When the reaction SiCl3* → SiCl2* + Cl* on Ru/Si-terminated CsCl-type RuSi(110) precovered with 14.4 Si per nm² (0.97 nm² cell) is calculated with harmonic transition-state theory on rev-vdW-DF2 (remark: this method missed its lab check on clean surfaces' barriers; the surface itself rearranges), the log10 of the reverse rate coefficient in s⁻¹ per surface site at 300 °C, for unit coverages of the reacting species is 7.0.